DFT-HSE06 run on Ca2Pd6As3 [P31m], Cd substituting for Ca, 1 in 6 finished: density of states within about 0.4 eV of the Fermi level = 0.221 states/eV per atom
HSE12s run on HfTaN2 [P-3m1], Sn substituting for Hf, 1 in 9 finished: density of states within about 0.4 eV of the Fermi level = 0.278 states/eV per atom
DFT (LDA) run on Sn3Au8Ba3 [P-1, triclinic], As(Sn) (5-fold site), 1-in-6 replacement finished: density of states within about 0.4 eV of the Fermi level = 0.403 states/eV per atom
optB88-vdW run on IrSn2 [Fm-3m], Bi substituting for Sn, 1 in 16 finished: density of states within about 0.4 eV of the Fermi level = 0.436 states/eV per atom
DFT-PBEsol run on YTi3Pd12 [P4/mmm] finished: density of states within about 0.4 eV of the Fermi level = 0.255 states/eV per atom
DFT-r2SCAN run on Ti6V7 [R-3m], neutral Ti vacancy (14-fold site), 52-atom cell finished: density of states within about 0.4 eV of the Fermi level = 1.708 states/eV per atom
DFT-HSE06 run on Ba4Sb3 [I-43d, cubic], Cs(Ba), 1-in-16 replacement finished: density of states within about 0.4 eV of the Fermi level = 0.867 states/eV per atom
r²SCAN+SOC run on AlCu4Sr2Ge3 [P-4m2, tetragonal] finished: density of states within about 0.4 eV of the Fermi level = 0.399 states/eV per atom
DFT-HSE06 run on L12 Cu3Au, Lu(Au), 1-in-8 replacement finished: density of states within about 0.4 eV of the Fermi level = 0.242 states/eV per atom
DFT-r2SCAN run on SnZnFeO4 [Imma, orthorhombic], Nb(Sn), 1-in-4 replacement finished: density of states within about 0.4 eV of the Fermi level = 0.129 states/eV per atom, spin polarisation near the Fermi level = -93.78 %, net spin moment of the cell = 15.03 μB, largest spin moment on one atom = 3.590 μB
DFT (LDA) run on Sn2Ta2S7Se [P3m1, trigonal] finished: density of states within about 0.4 eV of the Fermi level = 0.307 states/eV per atom
DFT-r2SCAN run on Ir3MnLa2 [R-3m, rhombohedral], La(Mn)[0], 24-atom simulation cell finished: density of states within about 0.4 eV of the Fermi level = 0.606 states/eV per atom, spin polarisation near the Fermi level = -2.86 %, net spin moment of the cell = 10.04 μB, largest spin moment on one atom = 3.531 μB
DFT-HSE06 run on ordered Mg0.25Zn0.75Rh [R-3m, rhombohedral], Rh(Mg)[0], 32-atom simulation cell finished: density of states within about 0.4 eV of the Fermi level = 0.462 states/eV per atom
DFT-PBEsol run on Ga2AgSc2 [P4/mbm, tetragonal], V(Sc)[0], 30-atom simulation cell finished: density of states within about 0.4 eV of the Fermi level = 0.677 states/eV per atom
DFT-r2SCAN run on V2CSi [P6_3/mmc, hexagonal] finished: density of states within about 0.4 eV of the Fermi level = 0.515 states/eV per atom
DFT-r2SCAN run on MgTiNi4 [F-43m], Au substituting for Ni, 1 in 16 finished: density of states within about 0.4 eV of the Fermi level = 0.811 states/eV per atom